[DFT-PBE] PtAuIn₂Ge₂ (No. 166), +0.8% strain applied along the [112̄0] axis: average volume per atom = 22 A^3/atom
[DFT-PBEsol] Ni₄HfZrSi₄ (No. 65), -0.5% strain applied along the [010] axis: average volume per atom = 13 A^3/atom